Calculated properties

[OFR2] Hf2CS (R3m) (remark: doubtful: it includes the strain energy of another functional's geometry): heat of formation = -1.5 eV atom⁻¹
[r²SCAN] MnCoNi4 (Pmmm, No. 47): cell volume per atom = 11 A^3/atom
[WC] Ti6Al2O (Fm-3m, No. 225): calculated bandgap energy = 0.0 eV
[SevenNet-0 (machine-learned potential)] AgMg2GaO4 (I-42m, No. 121): Hill shear modulus = 34.30 GPa, modulus of elasticity (Hill average) = 93.03 GPa, single-crystal elastic constant C11 = 149.5 GPa, single-crystal elastic constant C12 = 99.48 GPa, single-crystal elastic constant C13 = 93.87 GPa, single-crystal elastic constant C33 = 112.8 GPa